Simulation summary

| formula | case | functional | remark | result |
|---|---|---|---|---|
| gallium zinc oxide (amorphous, 2 Ga per 1 Zn) | O atom (neighbours Ga at 1.81 Å (which has 4 O), Ga at 1.90 Å (4 O), Ga at 2.14 Å (5 O); 2.38 Å from the defect) at an O vacancy (charge +1; the missing O was bonded to 2 Ga and 1 Zn; nearest metals Zn at 1.6 Å, Ga at 1.7 Å, Ga at 3.1 Å, Ga at 3.3 Å and Ga at 3.3 Å) | LAK on r²SCAN geometries | a learned potential made the glass; this form is never the stable one in HSE06 | net s spin on the atom (in its PAW sphere) 0.006 electrons; net p spin on the atom (in its PAW sphere) 0.071 electrons |
| amorphous In-Ga-Zn-O (In:Ga:Zn = 1:3:6) | O atom (neighbours Ga at 1.87 Å (which has 5 O), Zn at 1.94 Å (4 O), Zn at 2.02 Å (5 O), Zn at 2.33 Å (5 O); 2.52 Å from the defect) at interstitial H (charge 0; as H on metal; nearest metals Zn at 1.8 Å, Zn at 1.8 Å, Zn at 2.1 Å, Zn at 2.4 Å and Ga at 3.0 Å) | r2SCAN meta-GGA | a learned potential made the glass; the structure isn't a minimum in HSE06; this form is never the stable one in HSE06 | net s spin on the atom (in its PAW sphere) 0.002 electrons; net p spin on the atom (in its PAW sphere) 0.085 electrons |
| amorphous In-Ga-Zn-O (In:Ga:Zn = 1:2:1) | Ga atom (neighbours O at 1.85, 1.91 and 1.93 Å; nearest metal Zn at 2.96 Å; 1.78 Å from the defect) with the most spin in its sphere at an O vacancy (charge +1; the missing O was bonded to 1 In and 2 Ga; nearest metals Ga at 1.8 Å, Ga at 2.3 Å, In at 3.3 Å, In at 3.3 Å and Ga at 3.5 Å) | HSE06 on r²SCAN geometries | a learned potential made the glass; this form is never the stable one in HSE06 | net s spin on the atom (in its PAW sphere) 0.190 electrons; net p spin on the atom (in its PAW sphere) 0.136 electrons; net d spin on the atom (in its PAW sphere) 0.000 electrons |
| amorphous In-Ga-Zn-O (In:Ga:Zn = 10:1:1) | In atom (neighbours O at 2.04, 2.08, 2.19, 2.21 and 2.23 Å; nearest metal Ga at 3.11 Å; 4.12 Å from the defect) at interstitial H (charge 0; as H on metal; nearest metals Zn at 1.7 Å, In at 2.2 Å, In at 2.8 Å, In at 3.0 Å and Ga at 3.2 Å) | HSE06 on r²SCAN geometries | a learned potential made the glass; the structure isn't a minimum in HSE06; this form is never the stable one in HSE06 | net s spin on the atom (in its PAW sphere) -0.003 electrons; net p spin on the atom (in its PAW sphere) 0.000 electrons; net d spin on the atom (in its PAW sphere) 0.003 electrons |
| amorphous InGaZnO4 of low density (5.24 g/cm³) | In atom (neighbours O at 2.09, 2.15, 2.17 and 2.19 Å; nearest metal Zn at 2.91 Å; 2.23 Å from the defect) at an O vacancy (charge +1; the missing O was bonded to 1 In, 1 Ga and 1 Zn; nearest metals Ga at 1.7 Å, In at 2.2 Å, Zn at 3.0 Å, Zn at 3.4 Å and Zn at 3.8 Å) | r2SCAN meta-GGA | a learned potential made the glass; this form is never the stable one in HSE06 | net s spin on the atom (in its PAW sphere) 0.018 electrons; net p spin on the atom (in its PAW sphere) 0.031 electrons; net d spin on the atom (in its PAW sphere) 0.013 electrons |
| indium gallium oxide (amorphous, 3 In per 1 Ga) | H atom (neighbours Ga at 1.68 Å (which has 4 O), In at 1.88 Å (4 O); nearest O at 2.43 and 2.44 Å) at an O vacancy holding one H (charge 0; as H on metal; the missing O was bonded to 2 In and 1 Ga; nearest metals In at 2.0 Å, In at 2.1 Å, In at 3.4 Å, In at 3.5 Å and In at 3.7 Å) | LAK on r²SCAN geometries | a learned potential made the glass; this form is never the stable one in HSE06 | net s spin on the atom (in its PAW sphere) 0.003 electrons |
| amorphous In-Ga-Zn-O (In:Ga:Zn = 2:1:2) | Zn atom (neighbours O at 1.95, 1.99, 2.00 and 2.05 Å; H at 1.69 Å; nearest metal Zn at 2.96 Å; 1.69 Å from the defect) at interstitial H (charge 0; as H on metal; nearest metals Zn at 1.7 Å, In at 2.0 Å, Zn at 3.1 Å, In at 3.2 Å and Ga at 3.3 Å) | HSE06 on r²SCAN geometries | a learned potential made the glass; the structure isn't a minimum in HSE06; this form is never the stable one in HSE06 | net s spin on the atom (in its PAW sphere) -0.014 electrons; net p spin on the atom (in its PAW sphere) -0.013 electrons; net d spin on the atom (in its PAW sphere) 0.099 electrons |
| gallium zinc oxide (amorphous, 1 Ga per 1 Zn) | Zn atom (neighbours O at 1.85 and 2.00 Å; nearest metal Ga at 2.71 Å; 2.17 Å from the defect) with the most spin in its sphere at an O vacancy (charge +1; the missing O was bonded to 2 Ga and 1 Zn; nearest metals Ga at 1.9 Å, Zn at 2.2 Å, Ga at 2.9 Å, Ga at 3.0 Å and Ga at 3.6 Å) | LAK on r²SCAN geometries | a learned potential made the glass; this form is never the stable one in HSE06 | net s spin on the atom (in its PAW sphere) 0.083 electrons; net p spin on the atom (in its PAW sphere) 0.069 electrons; net d spin on the atom (in its PAW sphere) 0.000 electrons |
| amorphous In-Ga-Zn-O (In:Ga:Zn = 1:3:2) | H atom (neighbours Ga at 1.62 Å (which has 3 O), Ga at 1.84 Å (3 O); nearest O at 2.83 and 2.90 Å) at an O vacancy holding one H (charge 0; as H on metal; the missing O was bonded to 2 Ga and 1 Zn; nearest metals Ga at 1.8 Å, Ga at 1.9 Å, Zn at 2.6 Å, Ga at 3.5 Å and Zn at 3.6 Å) | HSE06 on r²SCAN geometries | a learned potential made the glass; this form is never the stable one in HSE06 | net s spin on the atom (in its PAW sphere) 0.002 electrons |
| gallium zinc oxide (amorphous, 1 Ga per 5 Zn) | O atom (neighbours Zn at 1.82 Å (which has 3 O), Zn at 1.94 Å (4 O), Zn at 1.94 Å (4 O); 3.07 Å from the defect) at an O vacancy holding one H (charge 0; as H on metal; the missing O was bonded to 1 Ga and 3 Zn; nearest metals Ga at 1.7 Å, Zn at 2.1 Å, Zn at 2.1 Å, Zn at 2.5 Å and Ga at 3.2 Å) | LAK on r²SCAN geometries | a learned potential made the glass; this form is never the stable one in HSE06 | net s spin on the atom (in its PAW sphere) 0.004 electrons; net p spin on the atom (in its PAW sphere) 0.054 electrons |
| indium gallium oxide (amorphous, 1 In per 2 Ga) | O atom (neighbours Ga at 1.84 Å (which has 3 O), Ga at 1.88 Å (4 O), Ga at 2.01 Å (5 O); 3.0 Å from the defect) at an O vacancy (charge +1; the missing O was bonded to 3 Ga; nearest metals Ga at 2.0 Å, Ga at 2.1 Å, Ga at 2.4 Å, Ga at 2.8 Å and Ga at 3.3 Å) | LAK on r²SCAN geometries | a learned potential made the glass; this form is never the stable one in HSE06 | net s spin on the atom (in its PAW sphere) 0.005 electrons; net p spin on the atom (in its PAW sphere) 0.042 electrons |
| amorphous Ga$_{2}$O$_{3}$ | O atom (neighbours Ga at 1.85 Å (which has 4 O), Ga at 1.92 Å (3 O), Ga at 1.92 Å (5 O); 3.23 Å from the defect) at an O vacancy (charge +1; the missing O was bonded to 2 Ga; nearest metals Ga at 1.7 Å, Ga at 1.9 Å, Ga at 3.0 Å, Ga at 3.5 Å and Ga at 3.6 Å) | HSE06 on r²SCAN geometries | a learned potential made the glass; this form is never the stable one in HSE06 | net s spin on the atom (in its PAW sphere) 0.008 electrons; net p spin on the atom (in its PAW sphere) 0.055 electrons |
| amorphous In-Ga-Zn-O (In:Ga:Zn = 2:1:1) | In atom (neighbours O at 2.16, 2.21, 2.22, 2.24, 2.25 and 2.29 Å; nearest metal Ga at 3.13 Å; 4.91 Å from the defect) at an O vacancy (charge +1; the missing O was bonded to 1 In, 1 Ga and 1 Zn; nearest metals Zn at 1.7 Å, Ga at 2.0 Å, In at 2.2 Å, Ga at 2.8 Å and Zn at 3.5 Å) | r2SCAN meta-GGA | a learned potential made the glass; it may ionize in a larger cell; this form is never the stable one in HSE06 | net s spin on the atom (in its PAW sphere) 0.002 electrons; net p spin on the atom (in its PAW sphere) 0.001 electrons; net d spin on the atom (in its PAW sphere) 0.001 electrons |
| gallium zinc oxide (amorphous, 5 Ga per 1 Zn) | Ga atom (neighbours O at 1.88, 1.89, 1.92, 2.02 and 2.30 Å; H at 1.90 Å; nearest metal Zn at 2.84 Å; 1.9 Å from the defect) at an O vacancy holding one H (charge 0; as H on metal; the missing O was bonded to 3 Ga; nearest metals Ga at 1.8 Å, Ga at 2.0 Å, Ga at 2.1 Å, Ga at 3.2 Å and Ga at 3.4 Å) | r2SCAN meta-GGA | a learned potential made the glass; it may ionize in a larger cell; this form is never the stable one in HSE06 | net s spin on the atom (in its PAW sphere) 0.005 electrons; net p spin on the atom (in its PAW sphere) 0.006 electrons; net d spin on the atom (in its PAW sphere) 0.001 electrons |
| indium zinc oxide (amorphous, 1 In per 2 Zn) | In atom (neighbours O at 2.10, 2.13, 2.17, 2.17, 2.48 and 2.50 Å; nearest metal Zn at 3.10 Å; 4.75 Å from the defect) at an O vacancy (charge +1; the missing O was bonded to 2 In and 1 Zn; nearest metals Zn at 1.7 Å, In at 2.1 Å, In at 2.1 Å, Zn at 2.9 Å and Zn at 3.2 Å) | r2SCAN meta-GGA | a learned potential made the glass; this form is never the stable one in HSE06 | net s spin on the atom (in its PAW sphere) 0.003 electrons; net p spin on the atom (in its PAW sphere) 0.002 electrons; net d spin on the atom (in its PAW sphere) 0.000 electrons |
| amorphous In-Ga-Zn-O (In:Ga:Zn = 1:1:2) | O atom (neighbours Zn at 1.99 Å (which has 4 O), In at 2.07 Å (4 O), In at 2.17 Å (6 O); 2.83 Å from the defect) at an O vacancy (charge +1; the missing O was bonded to 2 In and 1 Ga; nearest metals In at 2.1 Å, Ga at 2.5 Å, In at 2.6 Å, Zn at 3.1 Å and In at 4.0 Å) | HSE06 on r²SCAN geometries | a learned potential made the glass; this form is never the stable one in HSE06 | net s spin on the atom (in its PAW sphere) 0.006 electrons; net p spin on the atom (in its PAW sphere) 0.050 electrons |
| indium zinc oxide (amorphous, 1 In per 1 Zn) | O atom (neighbours In at 2.12 Å (which has 5 O), In at 2.24 Å (6 O), In at 2.26 Å (5 O), In at 2.30 Å (6 O); 6.18 Å from the defect) at an O vacancy holding one H (charge 0; as H on metal; the missing O was bonded to 2 In and 2 Zn; nearest metals In at 2.0 Å, Zn at 2.1 Å, In at 2.2 Å, Zn at 2.3 Å and Zn at 3.0 Å) | LAK on r²SCAN geometries | a learned potential made the glass; it may ionize in a larger cell; this form is never the stable one in HSE06 | net s spin on the atom (in its PAW sphere) 0.006 electrons; net p spin on the atom (in its PAW sphere) 0.062 electrons |
| indium zinc oxide (amorphous, 2 In per 1 Zn) | O atom (neighbours In at 2.10 Å (which has 6 O), Zn at 2.11 Å (5 O), In at 2.12 Å (6 O), In at 2.23 Å (4 O); 2.9 Å from the defect) at an O vacancy (charge +1; the missing O was bonded to 2 In and 1 Zn; nearest metals Zn at 2.0 Å, In at 2.0 Å, In at 2.0 Å, In at 3.6 Å and Zn at 3.6 Å) | r2SCAN meta-GGA | a learned potential made the glass; the structure isn't a minimum in HSE06; it may ionize in a larger cell; this form is never the stable one in HSE06 | net s spin on the atom (in its PAW sphere) 0.008 electrons; net p spin on the atom (in its PAW sphere) 0.065 electrons |
| indium gallium oxide (amorphous, 1 In per 5 Ga) | In atom (neighbours O at 2.06, 2.11, 2.14, 2.14, 2.41 and 2.52 Å; nearest metal Ga at 2.92 Å; 3.45 Å from the defect) at interstitial H (charge 0; as H on metal; nearest metals Ga at 2.2 Å, Ga at 2.9 Å, In at 3.1 Å, Ga at 3.3 Å and Ga at 3.3 Å) | r2SCAN meta-GGA | a learned potential made the glass; the structure isn't a minimum in HSE06; this form is never the stable one in HSE06 | net s spin on the atom (in its PAW sphere) 0.000 electrons; net p spin on the atom (in its PAW sphere) 0.000 electrons; net d spin on the atom (in its PAW sphere) 0.000 electrons |
| amorphous In-Ga-Zn-O (In:Ga:Zn = 1:1:4) | O atom (neighbours Zn at 1.93 Å (which has 4 O), Zn at 1.93 Å (4 O), Zn at 1.94 Å (3 O); 2.42 Å from the defect) at interstitial H (charge 0; as H on metal; nearest metals Zn at 1.8 Å, Zn at 1.8 Å, Ga at 3.1 Å, In at 3.1 Å and Zn at 3.2 Å) | HSE06 on r²SCAN geometries | a learned potential made the glass; the structure isn't a minimum in HSE06; this form is never the stable one in HSE06 | net s spin on the atom (in its PAW sphere) 0.005 electrons; net p spin on the atom (in its PAW sphere) 0.144 electrons |
| amorphous In-Ga-Zn-O (In:Ga:Zn = 5:1:6) | Zn atom (neighbours O at 1.98, 2.00, 2.02 and 2.07 Å; nearest metal Zn at 2.71 Å; 1.96 Å from the defect) at an O vacancy (charge +1; the missing O was bonded to 1 In, 1 Ga and 2 Zn; nearest metals Ga at 1.9 Å, In at 2.0 Å, Zn at 2.0 Å, Zn at 2.8 Å and Zn at 2.9 Å) | HSE06 on r²SCAN geometries | a learned potential made the glass; it may ionize in a larger cell; this form is never the stable one in HSE06 | net s spin on the atom (in its PAW sphere) 0.008 electrons; net p spin on the atom (in its PAW sphere) 0.010 electrons; net d spin on the atom (in its PAW sphere) 0.009 electrons |
| amorphous In-Ga-Zn-O (In:Ga:Zn = 3:1:1) | In atom (neighbours O at 2.11, 2.13, 2.16 and 2.18 Å; H at 1.96 Å; nearest metal Ga at 3.40 Å; 1.96 Å from the defect) at an O vacancy holding one H (charge 0; as H on metal; the missing O was bonded to 3 In; nearest metals In at 2.0 Å, In at 2.1 Å, In at 2.1 Å, Ga at 3.5 Å and In at 3.8 Å) | r2SCAN meta-GGA | a learned potential made the glass; it may ionize in a larger cell; this form is never the stable one in HSE06 | net s spin on the atom (in its PAW sphere) 0.004 electrons; net p spin on the atom (in its PAW sphere) 0.007 electrons; net d spin on the atom (in its PAW sphere) 0.006 electrons |
| amorphous In-Ga-Zn-O (In:Ga:Zn = 3:2:1) | O atom (neighbours Ga at 1.80 Å (which has 3 O), Ga at 1.88 Å (5 O), Zn at 2.05 Å (4 O); 1.83 Å from the defect) at an O vacancy (charge +1; the missing O was bonded to 1 In, 1 Ga and 1 Zn; nearest metals Zn at 2.1 Å, In at 2.4 Å, Ga at 2.4 Å, Ga at 2.6 Å and Zn at 3.2 Å) | HSE06 on r²SCAN geometries | a learned potential made the glass; this form is never the stable one in HSE06 | net s spin on the atom (in its PAW sphere) 0.005 electrons; net p spin on the atom (in its PAW sphere) 0.060 electrons |
| amorphous In-Zn oxide (In:Zn = 1:5) | In atom (neighbours O at 2.04, 2.08, 2.12 and 2.13 Å; nearest metal Zn at 3.07 Å; 2.02 Å from the defect) at an O vacancy (charge +1; the missing O was bonded to 3 In; nearest metals In at 2.0 Å, In at 2.0 Å, In at 2.2 Å, Zn at 3.2 Å and Zn at 3.2 Å) | r2SCAN meta-GGA | a learned potential made the glass; it may ionize in a larger cell; this form is never the stable one in HSE06 | net s spin on the atom (in its PAW sphere) 0.006 electrons; net p spin on the atom (in its PAW sphere) 0.003 electrons; net d spin on the atom (in its PAW sphere) 0.004 electrons |
| amorphous In-Ga-Zn-O (In:Ga:Zn = 4:1:1) | In atom (neighbours O at 2.07, 2.08, 2.10, 2.18, 2.29 and 2.54 Å; nearest metal Zn at 3.06 Å; 4.94 Å from the defect) at an O vacancy (charge +1; the missing O was bonded to 1 In, 1 Ga and 2 Zn; nearest metals Ga at 1.8 Å, In at 2.3 Å, Zn at 2.3 Å, Zn at 2.5 Å and Zn at 3.4 Å) | LAK on r²SCAN geometries | a learned potential made the glass; it may ionize in a larger cell; this form is never the stable one in HSE06 | net s spin on the atom (in its PAW sphere) 0.005 electrons; net p spin on the atom (in its PAW sphere) 0.005 electrons; net d spin on the atom (in its PAW sphere) 0.001 electrons |
| amorphous Ga-Zn oxide (Ga:Zn = 1:2) | O atom (neighbours Ga at 1.86 Å (which has 4 O), Zn at 1.96 Å (4 O), Zn at 1.97 Å (4 O), Zn at 2.49 Å (5 O); 2.42 Å from the defect) at an O vacancy (charge +1; the missing O was bonded to 2 Ga and 1 Zn; nearest metals Zn at 1.8 Å, Ga at 1.9 Å, Ga at 2.3 Å, Zn at 2.8 Å and Ga at 3.4 Å) | LAK on r²SCAN geometries | a learned potential made the glass; it may ionize in a larger cell; this form is never the stable one in HSE06 | net s spin on the atom (in its PAW sphere) 0.011 electrons; net p spin on the atom (in its PAW sphere) 0.086 electrons |
| amorphous In-Ga-Zn-O (In:Ga:Zn = 4:2:3) | Ga atom (neighbours O at 1.81, 1.82, 1.85 and 1.89 Å; nearest metal Ga at 2.99 Å; 2.25 Å from the defect) at interstitial H (charge 0; as H on metal; nearest metals In at 2.0 Å, In at 2.2 Å, Ga at 2.3 Å, In at 2.5 Å and In at 3.3 Å) | HSE06 on r²SCAN geometries | a learned potential made the glass; this form is never the stable one in HSE06 | net s spin on the atom (in its PAW sphere) -0.002 electrons; net p spin on the atom (in its PAW sphere) -0.005 electrons; net d spin on the atom (in its PAW sphere) -0.001 electrons |